| Crystal | Symmetry | System | Functional | Remark | Formation energy [eV] |
|---|---|---|---|---|---|
| InAl3P4 | Pm | neutral H interstitial, 32-atom cell, from the pure elements | PBEsol+D3(BJ) | doubtful: it includes the strain energy of another functional's geometry | 1.37 |
| Ag2SnSb | P2_1/m, No. 11 | neutral Ag vacancy (site 2 of 2), 32-atom cell, from the pure elements | DFT-r2SCAN | - | 0.19 |
| Cs2ZrCl4Br2 | C2/m, No. 12 | neutral Br vacancy, 36-atom cell, from the pure elements | r2SCAN+rVV10 | - | 3.76 |
| In4TeS3 | Pm, No. 6 | neutral S vacancy (site 2 of 3), 32-atom cell, from the pure elements | DFT-HSE06 | doubtful: it includes the strain energy of another functional's geometry | 2.51 |
| Na2MnSiSe4 | P-4, No. 81 | neutral Mn vacancy (site 2 of 2), 32-atom cell, from the pure elements | MS1 | doubtful: it includes the strain energy of another functional's geometry | 2.63 |
| LaRhGa | P6_3/mmc, No. 194 | neutral Rh vacancy, 24-atom cell, from the pure elements | AM05 | doubtful: it includes the strain energy of another functional's geometry | 1.78 |
| Ru7IrSi8 | Fmmm | neutral Ir-on-Si antisite (next to 1 Ir, 7 Ru and 6 Si), 32-atom cell, from the pure elements | r2SCAN+SOC | doubtful: it includes the strain energy of another functional's geometry | 2.66 |
| Ti2TaSn | P4/mmm, No. 123 | neutral Ta-on-Ti antisite defect, 32-atom cell, from the pure elements | DFT (LDA) | doubtful: it includes the strain energy of another functional's geometry | 0.33 |
| GaAl2BAs4 | Pmm2 | neutral B-on-Ga antisite, 64-atom cell, from the pure elements | DFT (LDA) | doubtful: it includes the strain energy of another functional's geometry | 1.84 |
| Ta2W3MoN6 | Cm, No. 8 | neutral W-on-Ta antisite defect (site 2 of 2), 36-atom cell, from the pure elements | DFT-HSE06 | doubtful: it includes the strain energy of another functional's geometry | 2.39 |
| Ga4Se3S | P-6m2 | neutral Se vacancy (site 1 of 3), 48-atom cell, from the pure elements | r2SCAN+D3(BJ) | - | 3.11 |
| Sr2MgPt4Ga3 | P-4m2, No. 115 | neutral Ga vacancy (8-fold site), 40-atom cell, from the pure elements | rMS-RPBEl | doubtful: it includes the strain energy of another functional's geometry | 1.91 |